Within r2SCAN on r2SCAN+rVV10 geometries, an unsupported 6-cation-layer (001) slab cleaved from ferroelectric o-HfO2 (Pca21) (polar axis c, 1×2 cell, with 2 × (OH⁻ added on the positive face and H⁺ added on the negative face), doped with 1 N for O and 1 F for O per 52 Å² cell, dopants in the outermost cation layer at the polarization's positive face) (remark: not checked against measurements; includes a lasting rearrangement of the host) is found to have a solution energy (taking up HF and NH3 and giving off H2O) of 0.662 eV per N.
a free-standing (001) film of 6 cation layers cut from polar orthorhombic (Pca21) Hf0.5Zr0.5O2 (polar axis c, Hf and Zr in alternate planes, 1×2 cell, with 2 × (OH⁻ added on the positive face and H⁺ added on the negative face), doped with 2 N for O and 1 O vacancy per 53 Å² cell, dopants in the outermost cation layer at the polarization's negative face) was studied in r2SCAN on r2SCAN+rVV10 geometries (remark: not checked against measurements; includes a lasting rearrangement of the host), where its N solution energy E_sol (NH3 as source, H2O as by-product) equals 1.980 eV per N.
an unsupported 6-cation-layer (100) slab cleaved from ferroelectric o-ZrO2 (Pca21) (polar axis c, 1×2 cell, bare, doped with 2 N for O and 1 O vacancy per 51 Å² cell, dopants in the outermost cation layer) was studied in one-shot HSE06 on r2SCAN+rVV10 orbitals and geometries (remark: not checked against measurements; the doped film is only metastable), where its N solution energy E_sol (NH3 as source, H2O as by-product) equals 2.673 eV per N.